GGA-PBEsol gives WC-type MoC a density of states within about 0.2 eV of the Fermi level of 0.219 states/eV per atom and a mean Fermi velocity of 5.495 10⁵ m/s.

r²SCAN predicts that the Sb<sub>Mg</sub> defect in Cd<sub>2</sub>MgSe<sub>3</sub> (space group P2<sub>1</sub>) (1 of 4 replaced) has a substitution energy of 4.15 eV.

SevenNet-l3i5 (machine-learned potential) predicts that AlGaInP<sub>3</sub> (space group Imm2) has a volume of 22.7 Å³ per atom.

SevenNet-0+D3(BJ) (machine-learned potential) gives a 2D sheet of BiSbSe<sub>2</sub>Te (space group C2/m) (2-layer stack) a cleavage energy of 0.46 J/m².

WC gives the Bi<sub>Cd</sub> defect (site 2 of 2) in GaAlCdS<sub>4</sub> (space group P2) (1 of 4 replaced) (remark: doubtful: it includes the strain energy of another functional's geometry) a substitution energy of 2.47 eV.

MACE-MPA-0 (machine-learned potential) gives TiGeO4 (space group Cmmm) a volume of 10.2 Å³ per atom.

RPBE+D3 predicts that a 2D sheet of skippenite (Bi<sub>2</sub>Se<sub>2</sub>Te) (space group R-3m) (1 monolayer) has an ionization potential of 5.91 eV.

HSE gives the neutral V<sub>O</sub> defect (site 2 of 2) in Ti<sub>3</sub>Sr<sub>2</sub>BaO<sub>9</sub> (space group P-3m1) (supercell size: 30 atoms) a computed gap between filled and empty levels of 0.000 eV, a net spin moment of the cell of 1.999 μB and a largest spin moment on one atom of 0.249 μB.

GGA-PBEsol gives Al<sub>2</sub>Sc<sub>3</sub>N<sub>5</sub>(100) surface (space group C2/m) (8.8 Å thick film) a mean distance to the nearest neighbour of 1.995 Å, a distance between the film's outermost nuclei of 7.601 Å and a shortest distance between two atoms of 1.864 Å.

DFT-LDA gives the In<sub>Ge</sub> defect (4-fold site) in Ge<sub>2</sub>Si<sub>7</sub>C<sub>3</sub> (space group Cm) (1 of 6 replaced) a computed gap between filled and empty levels of 0.000 eV.

DFT-LDA gives α-Ta<sub>5</sub>Si<sub>3</sub> (space group I4/mcm) a density of states within about 0.4 eV of the Fermi level of 0.369 states/eV per atom.

rev-vdW-DF2 gives the neutral Cr<sub>Ta</sub> defect in TaCrS<sub>4</sub> (space group P-6m2) (supercell size: 24 atoms) a mean outward shift of the defect site's first shell of neighbours of -0.093 Å and a largest shift of a host atom of 0.093 Å.

GGA-PBE gives B1 YAs(001) surface (8.7 Å thick film) a surface energy of 0.66 J/m².

r²SCAN gives TiHfSi<sub>2</sub>(010) surface (space group P2<sub>1</sub>/m) (3.7 Å thick film) a surface energy of 2.00 J/m².

MACE-MPA-0 (machine-learned potential) predicts that a sheet of MoReS4 (space group Pmma) (1 layer) (remark: doubtful: it includes the strain energy of another functional's geometry) has a formation energy of -0.62 eV per atom.

MS2 predicts that wurtzite SiGe (remark: doubtful: it includes the strain energy of another functional's geometry) has a formation energy of 0.06 eV per atom.

rev-vdW-DF2 gives AlSc<sub>3</sub>N<sub>4</sub>(11-20) surface (space group R-3m) (4.7 Å thick film) an ionization potential of 3.64 eV.

GGA-PBE predicts that GaAl<sub>7</sub> (space group Fm-3m) has a density of states within about 0.4 eV of the Fermi level of 0.405 states/eV per atom and an energy of mixing from Al and Ga in the Fm-3m structure of 15.93 meV/atom.

r²SCAN gives a 2D sheet of Mo<sub>2</sub>S<sub>3</sub>Se (remark: doubtful) an ionization potential of 6.14 eV.

GGA-PBEsol gives the Ru<sub>Fe</sub> defect (next to 8 Fe) in Co<sub>7</sub>Fe<sub>9</sub> (space group Pm-3m) (5.56% Ru doping) a density of states within about 0.4 eV of the Fermi level of 0.764 states/eV per atom, a spin polarisation near the Fermi level of -42.45 %, a net spin moment of the cell of 70.98 μB and a largest spin moment on one atom of 2.709 μB.

HSE predicts that a 2D sheet of Ge<sub>4</sub>H (outermost H replaced by F) has a computed band gap of 0.66 eV.

AM05 gives PbGe (space group F-43m) a density of states within about 0.2 eV of the Fermi level of 0.191 states/eV per atom and a mean Fermi velocity of 7.926 10⁵ m/s.

PW91 gives CdScMgSr(110) surface (space group P4mm) (10.4 Å thick film) (remark: doubtful: it includes the strain energy of another functional's geometry) a surface energy of 0.62 J/m².

GGA-PBE gives ReSTe(001) surface (space group F-43m) (15.0 Å thick film) a work function of 4.70 eV.

DFT-LDA gives VNa<sub>3</sub>O<sub>4</sub>(100) surface (space group I-42m) (5.0 Å thick film) an ionization potential of 4.65 eV.

GGA-PBE gives NiCoFe(001) surface (space group P2/m) (12.2 Å thick film) a surface energy of 2.35 J/m².

GGA-PBE gives the N<sub>O</sub> defect (site 4 of 4) in Ti<sub>2</sub>SrBaO<sub>6</sub> (space group Cm) (4.17% N doping) a lattice constant a of 5.696 Å, a lattice constant b of 5.675 Å, a lattice constant c of 7.973 Å, a mean distance from the doped site to its nearest neighbour of 2.017 Å and a change in volume per atom of 0.434 %.

HSEsol predicts that CdPbSeTe(11-20) surface (space group R3m) (6.4 Å thick film) has an ionization potential of 5.40 eV.

DFT-LDA gives a 2D sheet of Hf<sub>2</sub>SSe<sub>2</sub>Te (space group Pm) (1 monolayer) (remark: doubtful: it includes the strain energy of another functional's geometry) a formation energy of -1.26 eV per atom.

PBE0@PBE gives the (010) surface of Al2GaP2As (space group Imm2) (3.9 Å film) a computed band gap of 3.32 eV.

PET-OMAD-S (machine-learned potential) gives In<sub>7</sub>AlP<sub>3</sub>As<sub>2</sub>Sb<sub>3</sub> (space group Pm) a longitudinal speed of sound in a polycrystal of 4.045 km/s, a transverse speed of sound in a polycrystal of 2.157 km/s and an elastic Debye temperature of 234.5 K.

GGA-PBEsol gives the neutral O<sub>i</sub> defect in Ga<sub>4</sub>In<sub>2</sub>P<sub>3</sub>Sb<sub>3</sub> (space group Pmm2) (supercell size: 24 atoms) a density of states within about 0.4 eV of the Fermi level of 0.051 states/eV per atom.